Computed values

With PBEsol, we obtain for FrRbK2Br3Cl (#6) a mean electronic relative permittivity of 2.623 and a long-wavelength refractive index (mean over directions) of 1.619.
With PBEsol, we obtain for the magnesium zinc cadmium oxide Mg4ZnCdO6 (#6) a mean electronic relative permittivity of 4.019 and a long-wavelength refractive index (mean over directions) of 2.005.
Calculations on AgBC4PN3 (#160) with PBEsol yield a mean electronic relative permittivity of 2.922, a long-wavelength refractive index (mean over directions) of 1.709 and a birefringence (extraordinary less ordinary index) of 0.236.
Calculations on RbKBa4Bi2O10 (#12) with PBEsol yield a mean electronic relative permittivity of 4.372 and a long-wavelength refractive index (mean over directions) of 2.091.
With PBEsol, we obtain for the magnesium zinc tin selenide MgZn2SnSe4 (#121) a mean electronic relative permittivity of 7.833 and a long-wavelength refractive index (mean over directions) of 2.799.
With PBEsol, we obtain for the scandium aluminum oxide Sc3AlO6 (#36) a mean electronic relative permittivity of 4.558 and a long-wavelength refractive index (mean over directions) of 2.135.
With PBEsol, we obtain for the titanium cobalt iridium arsenide Ti4CoIr3As4 (#215) (remark: doubtful) a mean electronic relative permittivity of 19.02 and a long-wavelength refractive index (mean over directions) of 4.361.
With r2SCAN+D3(BJ)-ATM, we obtain for Rb2SnBr2Cl4 (#139) a mean electronic relative permittivity of 2.952 and a long-wavelength refractive index (mean over directions) of 1.718.
Calculations on K4Ba4Hg4BiSb3 (#215) with PBEsol (remark: doubtful) yield a mean electronic relative permittivity of 18.69 and a long-wavelength refractive index (mean over directions) of 4.323.
Calculations on Li2HgSiSe4 (#121) with EV93 yield a mean electronic relative permittivity of 6.037 and a long-wavelength refractive index (mean over directions) of 2.457.
With PBEsol, we obtain for Ca3PBrCl2 (P4/mmm) a mean electronic relative permittivity of 4.844 and a long-wavelength refractive index (mean over directions) of 2.201.
With PBEsol, we obtain for the rubidium sodium copper phosphide RbNaCuP (#11) (remark: doubtful) a mean electronic relative permittivity of 7.924 and a long-wavelength refractive index (mean over directions) of 2.815.
With r2SCAN, we obtain for Ca2BiSbO6 (#148) a mean electronic relative permittivity of 4.508 and a long-wavelength refractive index (mean over directions) of 2.123.
Calculations on the calcium phosphide CaP4 (#14) with BLYP (remark: doubtful) yield a mean electronic relative permittivity of 8.366 and a long-wavelength refractive index (mean over directions) of 2.893.
Calculations on the rubidium aluminum selenide RbAlSe2 (#15) with PBEsol yield a mean electronic relative permittivity of 4.128, an onset of strong absorption (10 per μm) of 3.701 eV, a reflectance at 589 nm of 16.16 %, a refractive index at 589 nm of 2.345, an extinction coefficient at 589 nm of 0.000 and a refractive index at 193 nm of 2.122.
With PBEsol, we obtain for the barium strontium zinc oxide BaSrZn2O4 (#38) a mean electronic relative permittivity of 4.454 and a long-wavelength refractive index (mean over directions) of 2.110.
Calculations on YLuBiSbO8 (C2) with PBEsol (remark: doubtful) yield a mean electronic relative permittivity of 5.546 and a long-wavelength refractive index (mean over directions) of 2.355.
Calculations on the magnesium beryllium selenide MgBe2Se3 (#9) with AM05 yield a mean electronic relative permittivity of 5.653 and a long-wavelength refractive index (mean over directions) of 2.377.
With PBEsol, we obtain for Rb6TeSF2 (#225) a mean electronic relative permittivity of 3.652, a long-wavelength refractive index (mean over directions) of 1.911 and a birefringence (extraordinary less ordinary index) of 0.000.
With PBEsol, we obtain for the barium strontium zinc oxide BaSr2Zn3O6 (#5) a mean electronic relative permittivity of 4.099 and a long-wavelength refractive index (mean over directions) of 2.025.
Calculations on the copper silver aluminum oxide Cu3AgAl4O8 (#166) with r2SCAN+D4 yield a mean electronic relative permittivity of 5.269 and a long-wavelength refractive index (mean over directions) of 2.296.
Calculations on the cesium potassium indium fluoride Cs2KInF4 (#8) with PBEsol yield a mean electronic relative permittivity of 2.764 and a long-wavelength refractive index (mean over directions) of 1.663.
Calculations on the strontium tin oxide SrSnO2 (#59) with PBEsol (remark: doubtful) yield a mean electronic relative permittivity of 5.806 and a long-wavelength refractive index (mean over directions) of 2.409.
With PBEsol, we obtain for Mg2AlGa3O8 (Cm) a mean electronic relative permittivity of 3.725 and a long-wavelength refractive index (mean over directions) of 1.930.
Calculations on the sodium tantalum oxide NaTaO3 (#161) with PBEsol yield a mean electronic relative permittivity of 5.160, a long-wavelength refractive index (mean over directions) of 2.272 and a birefringence (extraordinary less ordinary index) of 0.007.
With PBEsol, we obtain for AgAuN2O6 (P2) a mean electronic relative permittivity of 4.653 and a long-wavelength refractive index (mean over directions) of 2.157.
With PBEsol, we obtain for Al7P4Sb2As (#1) a mean electronic relative permittivity of 9.870 and a long-wavelength refractive index (mean over directions) of 3.142.
With SOGGA, we obtain for Li4TeSeO8 (#17) a mean electronic relative permittivity of 3.552 and a long-wavelength refractive index (mean over directions) of 1.885.
Calculations on the lanthanum yttrium scandium oxide La2YScO6 (#187) with PBEsol yield a mean electronic relative permittivity of 3.844 and a long-wavelength refractive index (mean over directions) of 1.961.
Calculations on Cs2Ca2H2Cl3F (#69) with PBEsol yield a mean electronic relative permittivity of 3.000 and a long-wavelength refractive index (mean over directions) of 1.732.
With PBEsol, we obtain for BaSb2B2O7 (#155) a mean electronic relative permittivity of 4.364, a long-wavelength refractive index (mean over directions) of 2.089 and a birefringence (extraordinary less ordinary index) of -0.304.
With PBEsol, we obtain for ZnScAlSnN4 (#6) (remark: doubtful) a mean electronic relative permittivity of 6.830 and a long-wavelength refractive index (mean over directions) of 2.614.